[rev-vdW-DF2] HCl adsorbed on Al-terminated Ni2Al3(10-11) (remark: some starts fell apart, so it may be short-lived): length of the Cl–H bond in the adsorbed state = 1.34 angstrom
[rev-vdW-DF2] HCl adsorbed on a silicon-terminated Mo3Si(110) slab precovered with 11.8 nitrogen atoms per nm², 1.35 nm² surface supercell (remark: the surface itself rearranges; the layer rearranges into a lower form than its reference; an adsorbed state may be short-lived; may include a further rebuilding of the surface): length of the Cl–H bond in the adsorbed state = 1.31 angstrom